{"compound": "Ba₂CuNSe", "space_group": "P4/mmm", "method": "HSE06", "heat of formation [eV per atom]": -1.02}
{"compound": "LiCaPtSb", "space_group": "F4̄3m", "method": "r²SCAN+rVV10", "heat of formation [eV per atom]": -0.84}
{"compound": "GaAl₃Te₆", "space_group": "Pm", "method": "r²SCAN", "heat of formation [eV per atom]": -0.51}
{"compound": "ScZrN₂", "space_group": "I4₁/amd", "method": "r²SCAN", "heat of formation [eV per atom]": -2.10}
{"compound": "Y₃NiRh₂", "space_group": "Cmcm", "method": "r²SCAN", "heat of formation [eV per atom]": -0.68}
{"compound": "perovskite CaNiH₃", "method": "r²SCAN", "heat of formation [eV per atom]": -0.52}
{"compound": "titanium monophosphide", "space_group": "P6₃/mmc", "method": "r²SCAN", "heat of formation [eV per atom]": -1.31, "measured": "formation enthalpy = -283 kJ/mol (hexagonal, 298 K)"}
{"compound": "CaCu₂Si₂", "space_group": "I4/mmm", "method": "r²SCAN+rVV10", "heat of formation [eV per atom]": -0.44}
{"compound": "Y₂CS", "space_group": "R3̄m", "method": "r²SCAN", "heat of formation [eV per atom]": -1.54}
{"compound": "SmInS₃", "space_group": "Pnma", "method": "HSE06+D3", "heat of formation [eV per atom]": -1.57}
{"compound": "TiW2C3", "space_group": "P63/mmc", "method": "r²SCAN", "heat of formation [eV per atom]": -0.48}
{"compound": "LiAu₇", "space_group": "Fm3̄m", "method": "r²SCAN", "heat of formation [eV per atom]": -0.17}
{"compound": "CdS₂", "space_group": "P6₃/mmc", "method": "r²SCAN+D4", "heat of formation [eV per atom]": -0.07}
{"compound": "Rh₂Te", "space_group": "I4/mmm", "method": "r²SCAN", "heat of formation [eV per atom]": -0.22}
{"compound": "BaCd2Sb2", "space_group": "P63/mmc", "method": "r²SCAN", "heat of formation [eV per atom]": -0.68}
{"compound": "indium(III) nitride", "space_group": "P3m1", "method": "r²SCAN", "heat of formation [eV per atom]": 0.07, "measured": "InN (P63mc): formation enthalpy = -4.8 kcal/mol, or -0.104 eV/atom (298 K)"}
{"compound": "Ga₂Al₄S₉", "space_group": "Cmc2₁", "method": "r²SCAN", "heat of formation [eV per atom]": -1.08}
{"compound": "NaZnInWN4", "space_group": "Pc", "method": "HSE06", "heat of formation [eV per atom]": -0.26}
{"compound": "Cs₃AgZnGaSb₃", "space_group": "P6̄", "method": "HSE06+D3", "heat of formation [eV per atom]": -0.41}
{"compound": "Dy6TeO12", "space_group": "R-3", "method": "r²SCAN", "heat of formation [eV per atom]": -3.43}
{"compound": "Pd₄Ag₃Hg", "space_group": "Pmmm", "method": "r²SCAN", "heat of formation [eV per atom]": -0.12}
{"compound": "Ca₅MgZn₈O₂N₈", "space_group": "R3̄m", "method": "r²SCAN", "heat of formation [eV per atom]": -0.94}
{"compound": "BeAlB₆", "space_group": "Cmce", "method": "r²SCAN", "heat of formation [eV per atom]": 0.14}
{"compound": "KSi2P3", "space_group": "C2/c", "method": "r²SCAN", "heat of formation [eV per atom]": -0.44}
{"compound": "BeNiO₂", "space_group": "P3m1", "method": "r²SCAN+U", "heat of formation [eV per atom]": -1.95}
{"compound": "Ba₂In₂O₄(O₂)", "space_group": "Amm2", "method": "r²SCAN", "heat of formation [eV per atom]": -2.02}
{"compound": "CsMoF₄", "space_group": "P2₁/c", "method": "r²SCAN", "heat of formation [eV per atom]": -2.79}
{"compound": "LuBiCl₆", "space_group": "C2", "method": "r²SCAN", "heat of formation [eV per atom]": -1.86}
{"compound": "Tm2NiSn6", "space_group": "Cmmm", "method": "r²SCAN", "heat of formation [eV per atom]": -0.45}
{"compound": "SrCa₄Ir", "space_group": "I4/m", "method": "r²SCAN", "heat of formation [eV per atom]": -0.18}
{"compound": "Rb2BiNbO6", "space_group": "Fm-3m", "method": "HSE06", "heat of formation [eV per atom]": -1.73}
{"compound": "MgPtH2", "space_group": "R-3m", "method": "r²SCAN", "heat of formation [eV per atom]": -0.41}